scalar-relativistic r2SCAN gives an isolated pair of neutral Be and Ir atoms (lowest electronic state found, positive if the Ir end is positive) an electric dipole moment μ(r = 1 Å) of -1.37 D, an electric dipole moment μ(r = 1.1 Å) of -0.48 D, an electric dipole moment μ(r = 1.2 Å) of -0.90 D, an electric dipole moment μ(r = 1.3 Å) of -0.55 D, an electric dipole moment μ(r = 1.4 Å) of -0.42 D and an electric dipole moment μ(r = 1.5 Å) of -0.38 D.
PBEsol predicts that the band of the bend of OH bonded to two Hf (mixed with the skeletal bend at OH bonded to two Hf; symmetric Hf-O stretch of OH bonded to two Hf; the 5th highest in wavenumber of 5 such; 2 modes per cell) at the reacting site after the step O-H* + HfBr4 → O-HfBr3* + HBr on hydroxylated monoclinic HfO2(-111), with 2.3 terminal OH and 2.3 bridging OH per nm² (1.3 nm² cell) (remark: not checked against measurements; the product may have lower forms; less sure, as it couples to atoms that were held) has an integrated IR absorption intensity per cell, polarised along the surface normal of 18 km/mol.
ωB97M-V/SMD//B3LYP-D4 with 12 explicit outer waters predicts that [As(C2O4)(OH)(H2O)](aq) (seesaw, singlet, ligand bound by 2 carboxyl O; ligand, in any protonation state: oxalate) has a summed IAO partial charge of the outer waters of 0.06 e.
B2GP-PLYP-D3(BJ)//ωB97X-D3(BJ) predicts that the gas-phase dissociative ionization e⁻ + NMe2Pr → (CH3)2NCH2CH2 + CH3⁺ + 2 e⁻ (parent molecule: N,N-dimethylpropylamine) (remark: this method's mean absolute error is over its lab check's limit) has a 0 K thermochemical threshold energy of 13.44 eV.
rev-vdW-DF2 predicts that the bond scission of adsorbed RhO(CH2CHCH2) that gives Rh(CH2CHCH2)* and O* on rhodium (211) has a d(Rh–O) at the transition state for the bond being cleaved of 2.40 angstrom, a ν_imag of the transition state (magnitude, slab frozen) of 142 cm^-1, a net adsorbate charge at the transition state from Bader analysis of -0.67 e and a ΔZPE‡ (forward) of 0.00 eV.
LDA predicts that cubic rocksalt (B1) Al0.75Sc0.25N with 8.33% yttrium substitution on the cation sublattice (zero external stress, random alloy modelled by one Al32Sc12Y4N48 SQS) (remark: not checked against measurements) has a cell parameter a of 4.222 angstrom.
RPBE on r2SCAN geometries predicts that an Be atom dissolved interstitially in amorphous Ta2N (initial guess: largest voids, structure relaxed, mean across sites) (remark: the same calculation in r2SCAN missed its lab check; a learned potential made the glass; the glass settled further at some sites; single hops understate the barrier to diffusion) has a smallest single-jump activation barrier of 0.97 eV and an E_sol at the saddle point of the easiest hop, referenced to bulk Be of 0.79 eV.
r2SCAN gives In at the Mo Σ3 (111) symmetric tilt GB with [1-10] tilt axis (bcc) (area per solute atom of 0.69 nm²) (remark: not checked against measurements) a segregation energy to the free surface, referenced to a substitutional solute in bulk Mo, most favourable site on either fracture surface (negative favours segregation) of -2.34 eV.
B2GP-PLYP-D3(BJ)//ωB97X-D3(BJ) predicts that gaseous BH3(OH2) (name: aquatrihydridoboron) (remark: not checked against measurements) has a vertical IE of 11.12 eV and an adiabatic ionization energy of 9.44 eV.
r2SCAN+rVV10//rev-vdW-DF2 gives the reaction Ni(tmeda)(C2H5)Cl* + H* → Ni(tmeda)Cl* + C2H6* on Al/Ni-terminated NiAl(110) (tmeda: tetramethylethylenediamine) (remark: this method puts whole depositions too far uphill) an energy change of the surface reaction, each species adsorbed on its own of -1.34 eV.
optB86b-vdW on r2SCAN geometries gives Si diffusion by exchange with a vacancy in cubic CTa [Fm-3m] (replacing tantalum, with a tantalum-site vacancy as its partner) (remark: not checked against measurements; a saddle isn't fully relaxed; activation energies built on it missed their lab check) a migration energy for three-dimensional diffusion of 4.48 eV and an energy of the highest solute–vacancy exchange transition state above the lowest-energy solute–vacancy pair of 1.44 eV.
r2SCAN+rVV10//rev-vdW-DF2 predicts that C15 ZrZn2 [Fd-3m] (remark: not checked against measurements) has a formation energy of -0.39 eV/atom. Measurements on it find a formation enthalpy of -148 kJ/mol, or -0.512 eV/atom (298 K).